Computed values

Calculations on As-site P in the core of the 90° As-core Shockley partial in GaAs in F-43m, cubic (Burgers vector 1/6⟨112⟩, line along ⟨110⟩, glide plane (111), core structure: glide set, with the double-period reconstruction, one defect per 16.0 Å of line) with HSE06 on r²SCAN geometries (remark: the same calculation in r2SCAN missed its lab check in Si) yield a binding energy to the dislocation in charge state 0 (positive = attractive) of 0.15 eV.
Calculations on lithium interstitial at the 30-degree Si-core basal-plane Shockley partial in SiC in P6$_{3}$mc, hexagonal (4H polytype, Burgers vector 1/3⟨1-100⟩, line along ⟨11-20⟩, glide plane (0001), core structure: glide set, with its core atoms paired along the line, one defect per 12.3 Å of line) with HSE06 on r²SCAN geometries (remark: the same calculation in r2SCAN missed its lab check in Si) yield a binding energy to the dislocation in charge state +1 (positive = attractive) of 0.84 eV.
Calculations on C on Sb's site at the Sb core of the 30° Shockley partial in GaSb in F-43m (Burgers vector 1/6⟨112⟩, line along ⟨110⟩, glide plane (111), core structure: glide set, with its core atoms paired along the line, one defect per 17.3 Å of line) with dielectric-dependent r²SCAN hybrid on r²SCAN geometries (remark: the same calculation in r2SCAN missed its lab check in Si; includes the potential of a charged line, which depends on the cell; an electronic state is unsure) yield a binding energy to the dislocation in charge state -1 (positive = attractive) of 0.64 eV.
With r2SCAN meta-GGA, we obtain for Nb substituting for Si at the 90° Shockley partial in Si in Fd-3m, cubic (Burgers vector 1/6⟨112⟩, line along ⟨110⟩, glide plane (111), core structure: glide set, with the double-period reconstruction, one defect per 15.4 Å of line) (remark: this method missed its lab check) a dislocation binding energy for a Fermi level 0.07 eV above the valence band maximum, positive if attractive of 1.26 eV and a dislocation binding energy for a Fermi level 0.59 eV above the valence band maximum, positive if attractive of 1.27 eV.
With HSE06 on r²SCAN geometries, we obtain for nickel interstitial at the In-core 90-degree Shockley partial in InP in F-43m, cubic (Burgers vector 1/6⟨112⟩, line along ⟨110⟩, glide plane (111), core structure: glide set, with the double-period reconstruction, one defect per 16.7 Å of line) (remark: the same calculation in r2SCAN missed its lab check in Si; the clean core has a lower form, which was corrected for) a binding energy to the dislocation in charge state 0 (positive = attractive) of 0.56 eV.
Calculations on Cd-site Na in the core of the 30° Cd-core Shockley partial in CdTe in F-43m, cubic (Burgers vector 1/6⟨112⟩, line along ⟨110⟩, glide plane (111), core structure: glide set, unreconstructed, one defect per 18.5 Å of line) with dielectric-dependent r²SCAN hybrid on r²SCAN geometries (remark: the same calculation in r2SCAN missed its lab check in Si; includes the potential of a charged line, which depends on the cell) yield a binding energy to the dislocation in charge state -1 (positive = attractive) of 0.67 eV.
With HSE06 on r²SCAN geometries, we obtain for manganese on the gallium site at the undissociated basal-plane screw dislocation in GaN in P6$_{3}$mc, hexagonal (Burgers vector 1/3⟨11-20⟩, line along ⟨11-20⟩, core structure: shuffle set, in the middle of a six-membered ring, one defect per 12.7 Å of line) (remark: the same calculation in r2SCAN missed its lab check in Si) a dislocation binding energy for a Fermi level 0.16 eV above the valence band maximum, positive if attractive of 0.79 eV and a dislocation binding energy for a Fermi level 2.98 eV above the valence band maximum, positive if attractive of 0.87 eV.
Calculations on hydrogen interstitial at the As-core 90-degree Shockley partial in AlAs in F-43m, cubic (Burgers vector 1/6⟨112⟩, line along ⟨110⟩, glide plane (111), core structure: glide set, with the double-period reconstruction, one defect per 16.1 Å of line) with dielectric-dependent r²SCAN hybrid on r²SCAN geometries (remark: the same calculation in r2SCAN missed its lab check in Si; includes the potential of a charged line, which depends on the cell) yield a binding energy to the dislocation in charge state -1 (positive = attractive) of 1.38 eV.
With dielectric-dependent r²SCAN hybrid on r²SCAN geometries, we obtain for Ni_B at the perfect screw dislocation in BN in F-43m, cubic (b = 1/2⟨110⟩, ξ ∥ ⟨110⟩, lowest-energy core among those found, 10.2 Å of line per defect) (remark: the same calculation in r2SCAN missed its lab check in Si) a binding energy to the dislocation in charge state -1 (positive = attractive) of 2.08 eV.
With RPBE on PBEsol geometries, we obtain for aluminum replacing niobium at the pure edge (1/2)⟨111⟩ dislocation in Nb in Im-3m, cubic (slip vector 1/2⟨111⟩ on (110), line sense along ⟨112⟩, one defect per 8.0 Å of dislocation length) (remark: the same calculation in r2SCAN missed its lab check in other metals) a segregation energy to the dislocation, sign chosen so that positive means attraction of 0.30 eV.
Calculations on oxygen interstitial at a perfect basal screw dislocation with b = 1/3⟨11-20⟩ in AlN in P6$_{3}$mc, hexagonal (Burgers vector 1/3⟨11-20⟩, line along ⟨11-20⟩, core structure: shuffle set, in the middle of a six-membered ring, one defect per 12.4 Å of line) with HSE06 on r²SCAN geometries (remark: the same calculation in r2SCAN missed its lab check in Si; the core shifts or is rebuilt, so it depends on the defects' spacing) yield a dislocation binding energy for a Fermi level 0.27 eV above the valence band maximum, positive if attractive of 2.54 eV and a dislocation binding energy for a Fermi level 5.28 eV above the valence band maximum, positive if attractive of 1.45 eV.
Calculations on Nb on Ta's site at the ⟨100⟩ edge dislocation in Ta in Im-3m (Burgers vector ⟨100⟩, line along ⟨011⟩, glide plane (011), one defect per 9.3 Å of line) with RPBE on PBEsol geometries (remark: the same calculation in r2SCAN missed its lab check) yield a segregation energy to the dislocation, sign chosen so that positive means attraction of 0.08 eV.